Calculated properties

Mn6C2N [P-31m] / DFT-r2SCAN / slope of ln(magnetic moment) vs. ln(volume): 0.96 / incompressibility K: 185 GPa